First-principles data

DFT-HSE06 gives 2H-MoSe₂ a calculated smallest direct gap of 1.81 eV and a calculated Eg^SOC of 1.57 eV. Measurements on it find a smallest direct gap of 1.69 eV (2H, single crystal, 77 K, A exciton series limit, E perpendicular to c, exciton absorption series) and a band gap of 1.1 eV (2H, bulk, indirect).